Compound	Symmetry	Case	Theory	Average DOS within approximately ±0.2 eV of the Fermi level [states/eV per atom]	Average Fermi velocity [10⁵ m/s]
HfTiRu2	Fm-3m	+2.4% biaxial strain in the (001) plane	rSCAN	0.202	4.595